At the DFT (r2SCAN) level, monoclinic AuYCaSe3 in P21/m shows a C46 of 2.3 GPa.
At the r²SCAN+rVV10 level, triclinic Re3Se4Cl in P-1 shows a C45 of -3.1 GPa, a C46 of -0.9 GPa and a C56 of -3.7 GPa.
According to r²SCAN+rVV10, monoclinic Al2CaI8 in C2/m has a C11 of 14.5 GPa, a C12 of 6.8 GPa, a C13 of 6.1 GPa, a C22 of 9.3 GPa, a C23 of 4.8 GPa and a C33 of 26.0 GPa.
According to DFT (r2SCAN), rhombohedral ordered YAs0.5P0.5 in R-3m has a C11 of 162 GPa, a C12 of 41.3 GPa, a C13 of 53.6 GPa, a C33 of 150 GPa, a C44 of 72.6 GPa and a C14 of 17.0 GPa.
According to DFT (r2SCAN), orthorhombic Ni4Sr3Li3N4 in Immm has a C44 of 18.2 GPa, a C55 of 20.8 GPa and a C66 of 22.5 GPa.
According to r²SCAN+U, tetragonal CrGeSbO6 in P42nm has a C11 of 305 GPa, a C12 of 195 GPa, a C13 of 153 GPa, a C33 of 515 GPa, a C44 of 133 GPa and a C66 of 237 GPa.
At the DFT (r2SCAN) level, orthorhombic AlCaSr2O4F in Fmmm shows a C11 of 193 GPa, a C12 of 54.3 GPa, a C13 of 56.4 GPa, a C22 of 175 GPa, a C23 of 74.4 GPa and a C33 of 224 GPa.
At the DFT (r2SCAN) level, monoclinic Al2Y4O9 in P21/c shows a C11 of 235 GPa, a C12 of 88.5 GPa, a C13 of 99.1 GPa, a C22 of 257 GPa, a C23 of 103 GPa and a C33 of 215 GPa.
According to DFT (r2SCAN), Fe2VAl in Fm-3m has a C11 of 459 GPa, a C12 of 129 GPa and a C44 of 163 GPa.
According to DFT (r2SCAN), CrPt6Sb in P4/mmm has a C11 of 286 GPa, a C12 of 201 GPa, a C13 of 186 GPa, a C33 of 263 GPa, a C44 of 52.1 GPa and a C66 of 84.0 GPa.
At the DFT (r2SCAN) level, Ti2RhPtCu2Al2 in P-4m2 shows a C11 of 277 GPa, a C12 of 96.1 GPa, a C13 of 165 GPa, a C33 of 208 GPa, a C44 of 85.5 GPa and a C66 of 21.3 GPa.
At the DFT (r2SCAN) level, rhombohedral Ag5Pt3 in R-3m shows a C11 of 249 GPa, a C12 of 128 GPa, a C13 of 110 GPa, a C33 of 241 GPa, a C44 of 34.9 GPa and a C14 of 17.3 GPa.